Within PBEsol, Cd5S4Se (Cm) (+3% biaxial strain in the (010) plane) is found to have a hole mass (harmonic mean over directions) of 0.229 m_e, an energy relative to the unstrained cell of 11.87 meV/atom and a mean in-plane stress, positive in tension of 2.649 GPa.
triclinic ordered Hf0.75Zr0.25O2 (#1) (+1.5% biaxial strain in the (001) plane) was studied in SCAN, where its hole mass (harmonic mean over directions) equals 1.774 m_e.
Within r2SCAN, rhombohedral ordered Mg0.2Zn0.8O (#160) (at 5 GPa) is found to have a hole mass (harmonic mean over directions) of 0.728 m_e.
Within LDA, monoclinic ordered Sn0.5Si0.5O2 (#5) is found to have a hole mass (harmonic mean over directions) of 1.958 m_e.
monoclinic AgLiP2S6 (#5) (-1.5% biaxial strain in the (010) plane) was studied in PBE (remark: doubtful), where its hole mass (harmonic mean over directions) equals 0.972 m_e.
Within r2SCAN, trigonal BeS4Zn3 (#156) (+2% biaxial strain in the (11-20) plane) is found to have a hole mass (harmonic mean over directions) of 0.542 m_e, an energy relative to the unstrained cell of 6.876 meV/atom and a mean in-plane stress, positive in tension of 3.082 GPa.
tetragonal HfO6Pb2Sn (#123) was studied in PBE (remark: doubtful), where its hole mass (harmonic mean over directions) equals 1.652 m_e.
trigonal C5GeSi6 (#157) (-2% biaxial strain in the (0001) plane) was studied in PBE, where its hole mass (harmonic mean over directions) equals 0.551 m_e and its mean in-plane stress, positive in tension equals -10.05 GPa.
Within GFN1-xTB (tight binding), hexagonal MoSSe (#186) (+1.6% uniaxial strain along [1-100]) (remark: doubtful: it relaxed to a cell whose proportions differ from the given one's by over 8%) is found to have a hole mass (harmonic mean over directions) of 1.296 m_e, an energy relative to the unstrained cell of 1.860 meV/atom and a uniaxial stress, positive in tension of 1.927 GPa.
Within r2SCAN, monoclinic ordered Ge0.75Si0.25O2 (#5) (+2% biaxial strain in the (001) plane) is found to have a hole mass (harmonic mean over directions) of 2.819 m_e, an energy relative to the unstrained cell of 1.028 meV/atom and a mean in-plane stress, positive in tension of 0.932 GPa.
Ga2AlN3 (P3m1) (+3% uniaxial strain along [11-20]) was studied in r²SCAN+D3(BJ), where its hole mass (harmonic mean over directions) equals 0.486 m_e, its energy relative to the unstrained cell equals 8.821 meV/atom and its uniaxial stress, positive in tension equals 8.503 GPa.
Within PBEsol, SnSi2O6 (C2) (+2.4% biaxial strain in the (100) plane) (remark: doubtful) is found to have a hole mass (harmonic mean over directions) of 3.464 m_e.
sinoite (N2OSi2) was studied in LDA, where its hole mass (harmonic mean over directions) equals 2.121 m_e.
Within r2SCAN, tetragonal AlCa2O6Ta (#123) is found to have a hole mass (harmonic mean over directions) of 1.213 m_e.
Measurements on unstrained O2Ti (anatase, I41/amd) find a hole mass of 0.8 m_e. Within GFN1-xTB (tight binding), O2Ti-II (+0.75% biaxial strain in the (100) plane) is found to have a hole mass (harmonic mean over directions) of 1.165 m_e, an energy relative to the unstrained cell of 1.003 meV/atom and a mean in-plane stress, positive in tension of 2.315 GPa.
trigonal ordered WSe1.25Te0.75 (#156) (-1.5% uniaxial strain along [1-100], other dimensions held) was studied in LDA (remark: doubtful), where its hole mass (harmonic mean over directions) equals 1.060 m_e.